Crystal, Case, Method, Remark, "Fermi level, counted upwards from the conduction band minimum, at which the ion takes two electrons and parts into a neutral O vacancy and a distant ion (charge +1) [eV]"
substitutional F on the O site in amorphous In-Zn-O (In:Zn = 2:1), O site originally coordinated by two Zn at 1.96 and 2.04 Å and two In at 2.13 and 2.20 Å, DD-PBE0, a learned potential made the glass; not checked against measurements; one site in one model, 0.53
F_O defect in amorphous InGaZnO4 with a low mass density of 5.53 g cm⁻³, "O site originally coordinated by Ga (1.81 Å), Zn (1.92 Å) and In (2.13 Å)", HISS, a learned potential made the glass; not checked against measurements; one site in one model, -0.05
fluorine-on-oxygen substitutional defect in amorphous indium-gallium-zinc oxide (In:Ga:Zn molar ratio of 1:4:1), "at the oxygen position bound to gallium at 1.85, 1.90 and 2.13 Å and to zinc at 2.20 Å before defect formation", HISS, a learned potential made the glass; not checked against measurements; one site in one model, 0.19
substitutional Cl on the O site in amorphous Ga-Zn-O (Ga:Zn = 1:5), "at the oxygen site with four zinc nearest neighbours at 1.90, 1.95, 1.99 and 2.06 Å prior to defect formation", HSE06 (relaxed in HSE06), a learned potential made the glass; not checked against measurements; one site in one model, 0.32
F on O's site in amorphous Ga-Zn oxide (Ga:Zn = 1:1), mean over sites, HSE06 (relaxed in HSE06), a learned potential made the glass; not checked against measurements, 0.03
fluorine-on-oxygen substitutional defect in amorphous indium-gallium-zinc oxide (In:Ga:Zn molar ratio of 1:3:6), "O site originally coordinated by Ga (1.83 Å) and three Zn (1.94, 1.94 and 2.40 Å)", HISS, a learned potential made the glass; not checked against measurements; one site in one model, 0.05
substitutional Cl on the O site in amorphous In-Ga-O (In:Ga = 1:1), O site originally coordinated by Ga (1.83 Å) and two In (2.09 and 2.10 Å), DD-PBE0, a learned potential made the glass; not checked against measurements; one site in one model; includes a lasting rearrangement of the glass, 0.45
chlorine-on-oxygen substitutional defect in amorphous indium-gallium-zinc oxide (In:Ga:Zn molar ratio of 3:2:1), O site originally coordinated by two Ga at 1.88 and 1.89 Å and two In at 2.25 and 2.29 Å, hybrid DFT (HSE06), a learned potential made the glass; not checked against measurements; one site in one model; includes a lasting rearrangement of the glass, 0.73